Computed values

TiTaNiAu (P4mm)
functional: DFT (r2SCAN)
lattice constant a: 3.191 Å
lattice constant c: 6.058 Å
density: 13.04 g/cm³
mean distance to the nearest neighbour: 2.647 Å